Calculated properties

Cu(111) (clean surface), Sc atom (bonded to H and 11 C, and to Cu of the surface) of intact adsorbed ScCp3, surface concentration Γ = 1.14 nm⁻²; PBEsol ΔSCF on r2SCAN+rVV10 geometries (remark: its lab check passed, but had no case like this; partly dissociated, with a bond stretched by over 18%; its calibration, in a metal, may not carry over; less sure for a transition metal in a compound); E_B(Sc 2p3/2) (E_F = 0, calibrated to one experimental line): 399.36 eV